Pb<sub>2</sub>SnZr<sub>3</sub>O<sub>9</sub> (space group P4/mmm, #123) was studied in r2SCAN+rVV10, where its m<sub>h</sub>* (harmonic average over directions) equals 0.499 m_0.

Within hybrid DFT (HSE06), AuAg<sub>2</sub>In<sub>2</sub> (space group I4mm, #107) is found to have a computed energy gap of 0.00 eV.

RhCo<sub>7</sub> (space group P-6m2, #187) was studied in DFT (PBEsol), where its atomic volume equals 10.9 Å³ per atom.

Within DFT (r2SCAN), Na<sub>4</sub>Y<sub>2</sub>ScInS<sub>8</sub> (space group C2/m, #12) is found to have a median optical transition energy E<sub>med</sub> of 6.244 eV.

Within MS-PBEl, GdNi4Ga2Al (space group R-3m) is found to have an electronic density of states near the Fermi level (within about 0.2 eV) of 0.512 states/eV per atom, a spin polarization around the Fermi energy of -8.84 % and a maximum atom-resolved spin moment of 6.918 μ_B.

Sr<sub>3</sub>ZnO<sub>4</sub> (space group Amm2, #38) was studied in DFT (PBEsol), where its CBM effective mass equals 0.38 m_0.

Within MACE-MPA-0 (machine-learned potential), BeLi<sub>2</sub>GeSe<sub>4</sub> (space group Ama2, #40) (remark: doubtful: it relaxed to a cell whose proportions differ from the given one's by over 8%) is found to have a formation energy per atom of -0.70 eV atom⁻¹.

Within GW (G0W0@PBE), HfSiO4 (space group F-43m) is found to have a computed energy gap of 7.06 eV. When HfSiO4 (amorphous) is measured, the band gap is 6.0 eV.